Simulation summary

crystal	system	theory	result
(111)-oriented Si with 100% of its top-layer atoms carrying one OH apiece	etch step (*Si)3Si(OH) + H2O(g) → (*Si)2Si(OH)2 + *SiH (H2O breaking the Si-Si back bond), 1.15 nm² cell	r2SCAN+rVV10	transition-state shift in the cell's outward dipole moment, referenced to the surface before the step 0.04 e Å; Hirshfeld partial charge on the reacting oxygen in the transition state -0.17 e; Hirshfeld partial charge on the reacting hydrogen in the transition state 0.05 e; μ⊥(products adsorbed) − μ⊥(initial surface) per cell, positive toward the vacuum -0.17 e Å
H-Ge(110) surface with each top Ge atom singly terminated	etch step (*Ge)(*GeH)2GeH + NH3(g) → (*GeH)2GeH(NH2) + *GeH (NH3 breaking the Ge-Ge back bond), 1.36 nm² cell	r2SCAN+rVV10	μ⊥(products adsorbed) − μ⊥(initial surface) per cell, positive toward the vacuum 0.10 e Å
otherwise H-covered Si(110)	reaction I* + H* → HI(g) (recombinative desorption) at two bonded surface atoms (Si-I and Ge-H), 1.25 nm² cell	r2SCAN+rVV10	change in outward dipole moment per cell from the pre-reaction to the post-reaction surface (any gaseous product removed) 0.05 e Å